- yttrium zirconium oxide (Y2ZrO5) in Cmcm, orthorhombic: r2SCAN+D3(BJ) computed energy band gap 2.5 eV
- magnesium cadmium zinc oxide (MgCd2Zn4O7) in Cm, monoclinic: HSE06 average volume per atom 11 Å3/atom
- Nb-Mn-Ru compound Nb2MnRu in Fm-3m, cubic: HSE12 ⟨vF⟩ 5.708 10⁵ m/s, Hill-averaged shear modulus GH 119.0 GPa, isotropic Young's modulus in the Voigt–Reuss–Hill (VRH) scheme 308.4 GPa, elastic constant C11 435.1 GPa, elastic constant C12 160.5 GPa, elastic constant C44 108.1 GPa
- copper gallium silicide (Cu2GaSi) in P4/mmm, tetragonal: PBEsol density of states within about 0.2 eV of the Fermi energy 0.340 states/eV per atom, intraband plasma frequency ωp (isotropic average) 9.242 eV, ab-plane unscreened plasma frequency 9.686 eV, c-axis Drude plasma frequency 8.283 eV, (ρλ)_avg over directions 6.772 10⁻¹⁶ Ω m², ρλ perpendicular to the c-axis 6.104 10⁻¹⁶ Ω m²